We ran harmonic transition-state theory on rev-vdW-DF2 on the decomposition of adsorbed Ru(cyclo[CCHCHCHCH]) to an adsorbed ruthenium atom and adsorbed cyclo[CCHCHCHCH] on the aluminum-terminated (100) surface of RuAl (remark: this method missed its lab check on barriers; DFT didn't follow the whole path) and found that its log10(k1/s⁻¹), forward step, T = 200 °C is -0.4, its log10(k1/s⁻¹), forward step, T = 300 °C is 2.1, its log10(k1/s⁻¹), forward step, T = 400 °C is 3.7 and its log10(k_rev/s⁻¹) at 300 °C, per site at unit coverages is 8.8.